| Compound | Space group | Theory | ε_elec from r2SCAN |
|---|---|---|---|
| indium niobium oxide InNb3O9 | P21, monoclinic | DFT-r2SCAN | 5.41 |
| MgAlO(BO3) | Pnma | DFT-r2SCAN | 2.86 |
| AgBHg2Se4 | I-42m, tetragonal | DFT-r2SCAN | 10.49 |
| Zn3Al2SeS5 | Cm | DFT-r2SCAN | 5.07 |
| aluminum telluride | Cc, monoclinic | DFT-r2SCAN | 7.15 |
| intermetallic BaCaSn | Pnma, orthorhombic | DFT-r2SCAN | 14.16 |
| stannite CuInS4Zn2 | I-42m, tetragonal | DFT-r2SCAN | 6.57 |
| Cu2SeSiTe2 | Cmc21, orthorhombic | DFT-r2SCAN | 12.52 |